DFT results

We ran GGA-PBEsol on Sr4ZnCdPb4O2S12 (P-4) (remark: doubtful) and found that its harmonic mean of the directional hole effective masses is 0.349 m_0.

We ran r²SCAN on Ca2LuAgTe4 (P2/m) and found that its harmonic mean of the directional hole effective masses is 0.459 m_0, its G_VRH is 23.42 GPa, its Hill Young's modulus EH is 60.17 GPa, its Poisson's ratio from the Hill-averaged bulk and shear moduli is 0.284 and its speed of sound (longitudinal, polycrystalline) is 3.610 km/s.

We ran r2SCAN+rVV10 on ScGe2BiTe5 (No. 156) (-2% equibiaxial strain in (0001)) and found that its harmonic mean of the directional hole effective masses is 0.212 m_0, its E(ε) − E(0) is 6.987 meV per atom and its mean in-plane stress (negative in compression) is -1.871 GPa.

We ran AM05 on SnCuLiMgSTe3 (No. 1) and found that its harmonic mean of the directional hole effective masses is 0.393 m_0.

We ran r2SCAN+rVV10 on C6H2Br2N2O (No. 19) and found that its harmonic mean of the directional hole effective masses is 5.330 m_0.

When Cs2CoSeSF (Cm) (+2% uniaxial strain along [11-20], other dimensions held) is calculated with HSE (remark: doubtful), the harmonic mean of the directional hole effective masses is 1.252 m_0.

We ran r²SCAN on Ga2STe2 (No. 44) and found that its harmonic mean of the directional hole effective masses is 0.446 m_0.

We ran revTPSS on Sr2ZrTiO6 (P4/mmm) and found that its harmonic mean of the directional hole effective masses is 1.259 m_0.

We ran WC on CdMg2Se2Te (No. 36) and found that its harmonic mean of the directional hole effective masses is 0.428 m_0.

We ran r²SCAN on Ba2Lu2O5 (P4/mmm) and found that its harmonic mean of the directional hole effective masses is 1.604 m_0, its G_VRH is 31.68 GPa, its Hill Young's modulus EH is 86.38 GPa, its second-order elastic constant C11 is 155.3 GPa and its second-order elastic constant C12 is 145.0 GPa.

When PbTiSn2O6 (No. 99) is calculated with mBJ, the harmonic mean of the directional hole effective masses is 0.657 m_0.

When TiInCu2NaSe4 (No. 111) is calculated with r²SCAN (remark: doubtful), the harmonic mean of the directional hole effective masses is 0.832 m_0.